Q: What does DFT-HSE06 give for S₀.₃₅₇As₀.₂₄Sb₀.₂₃Si₀.₁₁₅Te₀.₀₅₈ glass (remark: a learned potential made the glass)?
A: The theoretical electronic band gap ignoring tail states is 1.96 eV.